{"compound": "AlN", "space_group": "P63mc", "system": "Ga_Al at the perfect basal screw dislocation, Burgers vector 1/3⟨11-20⟩, line along ⟨11-20⟩, core structure: shuffle set, in the middle of a six-membered ring, one defect per 12.4 Å of line", "method": "DFT (r2SCAN)", "remark": "not checked against measurements", "transition level above the bulk valence band (0/-2, at the core) [eV]": 4.10}
{"compound": "Ge", "space_group": "Fd-3m", "system": "B interstitial at the 30° Shockley partial dislocation, Burgers vector 1/6⟨112⟩, line along ⟨110⟩, glide plane (111), core structure: glide set, with its core atoms paired along the line, one defect per 16.1 Å of line", "method": "DFT (r2SCAN)", "remark": "not checked against measurements", "transition level above the bulk valence band (+1/-1, in the bulk) [eV]": 0.32}